1. decomposition of adsorbed Ir(acac)2 to adsorbed Ir(acac) and adsorbed acetylacetonate on Ir(100), acac: acetylacetonate: harmonic transition-state theory on optB88-vdW//rev-vdW-DF2 (remark: the same calculation in rev-vdW-DF2 missed its lab check on barriers; the barrier may be far too high, as the path may not begin at the reactant's lowest pose) log10 of the forward rate constant in s⁻¹ (200 °C) 4.7, log10 of the forward rate constant in s⁻¹ (300 °C) 6.1, log10 of the forward rate constant in s⁻¹ (400 °C) 7.1, log10 of the backward rate constant in s⁻¹ (300 °C, per site at unit coverages) 4.3
2. the reaction N2O* → NO* + N* on Ru(0001) precovered with 3.1 Me-amd per nm², 1.59 nm² cell, Me-amd: N,N'-dimethylacetamidinate: harmonic transition-state theory on RPBE//rev-vdW-DF2 (remark: the reactant is unbound in this method, so this means little) log10 of the forward rate constant in s⁻¹ (200 °C) 13.0, log10 of the forward rate constant in s⁻¹ (300 °C) 13.1, log10 of the forward rate constant in s⁻¹ (400 °C) 13.1
3. the reaction CH2CO* → CH2C* + O* on Rh(100): harmonic transition-state theory on RPBE//rev-vdW-DF2 log10 of the forward rate constant in s⁻¹ (200 °C) 0.9, log10 of the forward rate constant in s⁻¹ (300 °C) 3.1, log10 of the forward rate constant in s⁻¹ (400 °C) 4.6, log10 of the backward rate constant in s⁻¹ (300 °C, per site at unit coverages) 2.8, log10 of the reaction probability per collision from the gas (300 °C) -4.9